First-principles data

GGA-PBEsol predicts that Ba2HfTaO6 (barium hafnium tantalum oxide) [P4/mmm, No. 123] (+2% biaxial (110) strain at constant perpendicular cell length) has a theoretical band gap of 0.00 eV.
GGA-PBEsol predicts that Pb3SnMgTe5 (lead tin magnesium telluride) [R3m, No. 160] has a theoretical band gap of 0.42 eV.
HSE predicts that Sc2Co9Ga [P4/mmm] has a theoretical band gap of 0.00 eV.
DFT-LDA gives PbC2O4 [C2/c, No. 15] (at the lattice parameters of SnC2O4) a theoretical band gap of 2.73 eV.
r²SCAN predicts that the Ti-Ru-Co-Ni compound Ti4RuCo4Ni [P4/mmm, No. 123] (+1.5% biaxial (001) strain at constant perpendicular cell length) has a theoretical band gap of 0.00 eV.
DD-RSH-CAM predicts that Ba2SrI6 (barium strontium iodide) [P-62m, No. 189] (uniaxial [11-20] strain of +0.8%) has a theoretical band gap of 4.46 eV.
HSE06+D3(BJ) gives As2Te5 [C2/m] (+2% biaxial strain in the (100) plane, other dimensions held) a theoretical band gap of 0.00 eV.
vdW-DF3-opt2 gives Sc4TeS2 [Cmcm, No. 63] (+1.5% equibiaxial strain in (010)) a theoretical band gap of 0.00 eV.
HSE gives NaBrF2 [R-3m] (-3.6% biaxial strain in the (0001) plane) a theoretical band gap of 2.92 eV.
HSE predicts that the La-Zn-Al-Sn compound LaZnAl2Sn [I4mm, No. 107] has a theoretical band gap of 0.00 eV.
mBJ gives BaSrGa2F10 (barium strontium gallium fluoride) [Imm2, No. 44] a theoretical band gap of 8.60 eV.
GGA-PBEsol predicts that HfZr2TiO8 (hafnium zirconium titanium oxide) [C222, No. 21] (+3% equibiaxial strain in (010)) has a theoretical band gap of 2.67 eV.
RS-DDH predicts that AuCa2O2Cl [R-3m, No. 166] (+2% biaxial (0001) strain at constant perpendicular cell length) (remark: doubtful: the k-points may have missed a band edge, or a crossing of bands) has a theoretical band gap of 4.93 eV.
evGW0@PBEsol predicts that ordered Sn0.5Si0.5N [Ima2, No. 46] has a theoretical band gap of 1.27 eV.
HSE gives the Ir-Co-Ni compound IrCo6Ni5 [Cmmm, No. 65] a theoretical band gap of 0.00 eV.
N12-SX predicts that CuSc5Se6S2 [R3m, No. 160] (+0.5% equibiaxial strain in (0001)) has a theoretical band gap of 1.88 eV.
GGA-PBEsol gives Zn2SnTe4 (zinc tin telluride) [I-42m, No. 121] a theoretical band gap of 0.19 eV.
GGA-PBEsol predicts that NiGe2SeTe2 [I4/mmm, No. 139] (remark: not the ground state; doubtful) has a theoretical band gap of 0.00 eV.
r²SCAN predicts that VF4 [P21/c] (spins ferromagnetic) has a theoretical band gap of 1.08 eV.
HSE predicts that LuCl3 (lutetium chloride) [P6_3/m, No. 176] (at the lattice parameters of NpCl3) has a theoretical band gap of 5.77 eV.
revPBE0 gives SiH4 [I-43m, No. 217] (-2.4% biaxial (111) strain at constant perpendicular cell length) a theoretical band gap of 9.02 eV.
SCAN predicts that Pt10AlGaAs2 (platinum aluminum gallium arsenide) [I4/mmm, No. 139] has a theoretical band gap of 0.00 eV.
WC predicts that A15 PtCr3 [Pm-3n, No. 223] (+2.25% equibiaxial strain in (111)) has a theoretical band gap of 0.00 eV.
HSE gives ordered In0.375Ga0.625As [R3m, No. 160] (R3m-type order, 12% pairs of dissimilar atoms) a theoretical band gap of 0.58 eV.